Simulation summary

non-crystalline InGaZnO4 formed by cooling at 270 kelvin per picosecond, O atom (bonded to 1 In, 2 Ga and 1 Zn; 2.73 Å from the defect) at an O vacancy (charge 0; the missing O was bonded to 2 In, 1 Ga and 1 Zn; nearest metals Zn at 1.8 Å, In at 1.9 Å, In at 2.7 Å, Ga at 3.3 Å and Ga at 3.5 Å) by LAK on r²SCAN geometries (remark: such values missed their lab check; a learned potential made the glass; includes a lasting rearrangement of the glass) → quadrupole coupling C_Q of ¹⁷O 2.44 MHz
α-quartz silicon(IV) oxide [P3_221], v_{Si} defect, spin magnetic moments of 0 and 1 μB in charge states 0 and -1, respectively, metastable in charge state -1 by DD-r²SCAN (remark: a lower electronic state was found; one charge is never the lowest (negative U); such values missed their lab check) → relaxation energy (charge 0, from the geometry of charge -1) 4.42 eV
amorphous InGaZnO_x (In/Ga/Zn molar ratio 1/2/1), O atom (bonded to 1 In, 1 Ga and 2 Zn; 3.85 Å from the defect) at interstitial H (charge +1; as a hydroxyl; nearest metals Zn at 2.5 Å, Zn at 2.5 Å, Zn at 2.5 Å, Ga at 3.2 Å and Ga at 3.2 Å) by LAK on r²SCAN geometries (remark: such values missed their lab check; a learned potential made the glass) → quadrupole coupling C_Q of ¹⁷O 2.75 MHz
gas-phase diatomic IrO dissociating to Ir + O by ωB97M-V//ωB97X-D3(BJ) (remark: not checked against measurements; includes a large, rough spin-orbit shift; a ground state's spin is unsure) → bond dissociation energy at 0 K 4.54 eV
titanium trialuminide (Al3Ti) [I4/mmm], TiAl3 prototype, Pearson symbol tI8 by PBEsol on rescaled r²SCAN geometries (remark: not checked against measurements) → bulk ballistic conductance per area at 300 K (along [11-1]) 0.514 ×10¹⁵ S/m²
(0001)-oriented β-Si3N4 with 6.0 NH2 and 6.0 NH surface species per nm², band of the N-H stretch of hydrogen-bonded NH2 bonded to two Si (2 modes per cell) at the reacting site after the step N-MoF5* + N2H4 → N-MoF4(NHNH2)* + HF (earlier: MoF6 binds at N-H and loses F as HF; one surface proton had also moved), cell area 1.5 nm² by r²SCAN+rVV10 (remark: the product may have lower forms) → mean length of the stretching bonds 1.039 Å, Cartesian force constant between the bond's two atoms (along the bond) 31.5 eV/Å², hydrogen-bond length from H to N 2.00 Å
the gas-phase dissociative ionization e⁻ + SiH3(NHMe) → SiH2(NHMe) + H⁺ + 2 e⁻ by r²SCAN-D4//ωB97X-D3(BJ) (remark: not checked against measurements) → thermochemical threshold energy at 0 K 17.21 eV
Sb adatom on freestanding monolayer 1T-HfS2 by r²SCAN+rVV10 (remark: such values missed their lab check) → transition level above valence band (+2/+1) 0.49 eV, transition level below conduction band (+2/+1) 1.14 eV, transition level relative to the vacuum level (+2/+1) -6.22 eV, transition level above valence band (+1/0) 1.21 eV, transition level below conduction band (+1/0) 0.41 eV, transition level relative to the vacuum level (+1/0) -5.50 eV
bare Ru(0001) slab, O atom (in C3NiO3; bonded to C; O-C 1.17 Å; one of 2 alike) of the adsorbed product of the step Ni(CO)4 → Ni(CO)3* + CO*, 0.99 nm⁻² coverage by PBEsol ΔSCF on r²SCAN+rVV10 geometries (remark: its lab check passed, but had no case like this; the product may have lower forms) → core-level O 1s binding energy (from the Fermi level, calibrated to one measured line) 531.32 eV
ScAl7N8 [Cm], Ta on Sc's site, an ordered alloy by r²SCAN with HSE06 band edges (remark: spin-orbit coupling matters here, and is left out; less sure for a partly filled d or f shell; the host's gap may be too narrow) → transition level above valence band (+2/+1) 3.73 eV, transition level below conduction band (+2/+1) 1.62 eV, transition level above valence band (+1/0) 4.33 eV, transition level below conduction band (+1/0) 1.01 eV, transition level above valence band (0/-1) 5.10 eV, transition level below conduction band (0/-1) 0.25 eV
amorphous InGaZnO_x (In/Ga/Zn molar ratio 1/1/4), O atom (bonded to 3 In and 1 Zn; 3.75 Å from the defect) at interstitial H (charge -1; as a hydroxyl; nearest metals Ga at 2.5 Å, In at 2.5 Å, In at 2.6 Å, In at 2.7 Å and Zn at 2.8 Å) by HSE06 on r²SCAN geometries (remark: such values missed their lab check; a learned potential made the glass; it may ionize in a larger cell; metals trap two of the electrons, and in HSE06 such forms are almost never as stable as charge +1; includes a lasting rearrangement of the glass) → quadrupole coupling C_Q of ¹⁷O -2.15 MHz
HfSi [Pnma], Si vacancy by r²SCAN + transition-state theory with r²SCAN vibrations (remark: this method missed its lab check on diffusion in compounds) → log10 of the defect's own diffusion coefficient in cm²/s at 300 °C (along c) -32.3
a 2-atom Au cluster on Si(111), with one H on each top Si atom, lowest form found, including any reaction with the surface by r²SCAN+rVV10 (remark: this method missed its lab check; it reacts with the surface, and a lower structure may well be missing) → binding energy per atom against isolated adatoms (positive if bound) 1.44 eV, energy per atom relative to the bulk metal 1.22 eV, binding energy per atom against free atoms (positive if bound) 2.60 eV
β-ZrF4(-111) surface, reaction Zr* + CO(g) → Zr(CO)* at a top Zr atom (originally bonded to 6 F), 1.80 nm² surface cell by RPBE//r²SCAN+rVV10 (remark: not checked against measurements) → reaction energy of the ligand's uptake 0.19 eV
gas-phase reaction InMe2(OiPr) + NH3 → InMe2(NH2) + iPrOH by PBE0-D3(BJ) → magnitude of the transition state's imaginary frequency 942 cm-1, N-H distance in the transition state (breaking bond) 1.340 Å, In-O distance in the transition state (breaking bond) 2.251 Å, O-H distance in the transition state (forming bond) 1.176 Å, In-N distance in the transition state (forming bond) 2.202 Å
the aqueous equilibrium [Au(NH3)(H2O)]⁺ ⇌ [Au(NH3)(OH)] + H⁺ by ωB97M-V/SMD//B3LYP-D4 with 12 explicit outer waters (remark: this method missed its lab check; the method's mean absolute error on like measurements is 1.6 log units; a structure keeps a stray imaginary mode) → pKa at 25 °C 2.5, standard Gibbs energy of reaction at 25 °C 14.2 kJ/mol